At the DFT-r2SCAN level, neutral S_Se (site 3 of 3) in Cd7ZnS5Se3 [P3m1] (cell size N_atoms = 48) shows an average outward movement of the atoms coordinating the defect site of -0.090 angstrom and a max. displacement of host atoms of 0.092 angstrom.